Calculated properties

r²SCAN+U predicts that tetragonal Ni2Ag3Li2F10 in No. 139 has an energy of formation of -2.02 eV per atom.

r2SCAN gives monoclinic CuFeO5As in No. 15 a largest atomic moment of 3.89 μB, a magnetisation of 0.00 T and a lead of parallel spins over the best other order of -72.7 meV per magnetic atom.

derived from diffusion Monte Carlo on cohesion (with LDA's fixed nodes, against r²SCAN+rVV10) gives trigonal SbTeI in No. 156 a lowering of the cohesive energy by diffusion Monte Carlo of 0.20 eV per atom.

r2SCAN predicts that tetragonal InZn2NaSe4 in No. 121 has a net moment of 0.00 μB per atom.

r²SCAN+rVV10 gives monoclinic IrRuNa2O6 in No. 14 a largest atomic moment of 1.26 μB, a magnetisation of 0.01 T, a size of the spin polarisation at Fermi level of 5 % and a lead of parallel spins over the best other order of -78 meV per magnetic atom.

r2SCAN gives Be3MnN3 in C2221 a largest atomic moment of 3.11 μB, a magnetisation of 0.00 T and a lead of parallel spins over the best other order of -16 meV per magnetic atom.

r²SCAN+rVV10 gives NbI2Cl2 in Immm a net moment of 0.00 μB per atom.

r²SCAN+rVV10 predicts that trigonal CsAsTeO6 in No. 149 has a bulk modulus of 67 GPa.

DD-r²SCANH with spin-orbit coupling gives cubic Pb2Na2O3 in No. 199 a calculated band gap of 1.70 eV.

PBE gives tetragonal Mn2UP2 in No. 139 a largest atomic moment of 1.16 μB, a magnetisation of 0.00 T and a size of the spin polarisation at Fermi level of 0.0 %.

HSE06 predicts that tetragonal Sn2AcKO6 in No. 123 has a calculated band gap of 3.03 eV.

r²SCAN+U gives orthorhombic Mn2CaSrO6 in No. 20 an energy of formation of -2.51 eV per atom.

r2SCAN gives hexagonal BiAuSr in No. 187 a bulk modulus of 46 GPa.

PBE gives orthorhombic WVZr in No. 38 a bulk modulus of 175 GPa.

r²SCAN+U predicts that orthorhombic TiScMnO4 in No. 36 has an energy of formation of -3.08 eV per atom.

PBEsol predicts that cubic Rh2Sb in No. 225 has a resistivity at 300 K of 5.2 μΩ cm.

r2SCAN predicts that LaMnSb in P4/nmm has a density of 6.73 g/cm³, an energy above competing phases of 277 meV/atom, a cohesive energy of 3.98 eV/atom and a states at Fermi level of 0.62 per eV per atom.

r2SCAN gives Li2SrZnN2 in R-3m a volume of 13.9 Å³ per atom.

PBE gives Ni3BeB2 in C2/m an energy of formation of -0.31 eV per atom.

r2SCAN gives cubic BPSe3 in No. 198 an energy of formation of -0.14 eV per atom.

Measurements on Fe2TiO5 (Cmcm) find a formation enthalpy of -1753.5 kJ/mol, or -2.2717 eV/atom (pseudobrookite, 298 K). r²SCAN+U gives Fe2TiO5 in Cmcm an energy of formation of -2.27 eV per atom.

r2SCAN gives ThNF in P4/nmm a net moment of 0.00 μB per atom.

PBE predicts that tetragonal Cu2CeP2 in No. 139 has an energy of formation of -0.74 eV per atom.

r²SCAN+U+rVV10 gives V3O5(OH) in Cm a density of 4.32 g/cm³.

r2SCAN gives rhombohedral Mo2Rb3Br9 in No. 160 an energy of formation of -1.35 eV per atom.

r²SCAN+rVV10 predicts that triclinic Pd2CuBr2Cl4 in No. 2 has an energy of formation of -0.61 eV per atom.

r²SCAN+rVV10 predicts that tetragonal TaNa2CsSe4 in No. 121 has an energy of formation of -1.22 eV per atom.

r2SCAN gives MnGaP2 in I-42d a net moment of 1.00 μB per atom.

r²SCAN+rVV10 predicts that rhombohedral KVB2O6 in No. 148 has a volume of 11.4 Å³ per atom.

HSE06 predicts that tetragonal VLi7N4 in No. 121 has a calculated least direct gap of 4.16 eV.

HSE06 predicts that tetragonal TcPdF6 in No. 102 has an energy of formation of -2.01 eV per atom.

r²SCAN+rVV10 predicts that rhombohedral KRbO in No. 166 has an energy of formation of -1.14 eV per atom.